Calculated properties

Compound; Symmetry; Functional; Room-temperature resistivity [micro-ohm cm]
TaAu; No. 123; GGA-PBEsol; 12.6